Calculated properties

When H diffusion into the Al(111) surface (without tunnelling corrections, from the most favourable site in the first 2.15 Å below the surface to the most favourable one 2.15–4.3 Å deep, 2.0 H atoms/nm²) is calculated with rev-vdW-DF2 + harmonic transition-state theory, the log₁₀(k/s⁻¹) at 200 °C is 10.2, the log₁₀(k/s⁻¹) at 300 °C is 10.7 and the log₁₀(k/s⁻¹) at 400 °C is 11.0.